Simulation summary

We ran PBEsol on Ba2LaCu2TlO7 (Pmm2) (under uniaxial strain of +1% in the [001] direction, other dimensions fixed) (remark: doubtful) and found that its density of states within about 0.4 eV of the Fermi level is 0.161 states/eV per atom. When antifluorite dimagnesium carbide is calculated with PBEsol, the volume is 13 Å³/atom. When scandium niobate (P-4m2) (using the YNbO4 cell parameters) is calculated with PBEsol (remark: without LO-TO splitting), the highest zone-center phonon frequency is 594 cm-1. When Al2TaNbO8 (P2) is calculated with MACE-MPA-0 (machine-learned potential) (remark: without LO-TO splitting), the highest zone-center phonon frequency is 797 cm-1. We ran PET-OMAD-S (machine-learned potential) on Ge5STe4 (I4/mmm) and found that its elastic constant C44 is 5.66 GPa. When cadmium metastannate (C2/m) is calculated with SevenNet-l3i5 (machine-learned potential), the formation energy is -1.3 eV/atom. When YAlO3 (Pnma) is calculated with PBEsol (remark: doubtful), the energy relative to the Pm-3m structure is -131.5 meV/atom. When NbN (P63mc) is calculated with PET-OMat-S (machine-learned potential), the energy relative to the P63/mmc structure is 350.6 meV/atom.